DFT (r2SCAN) gives the gadolinium/Ga2AsSb(001) metal-semiconductor junction an interface energy of -3.25 J/m².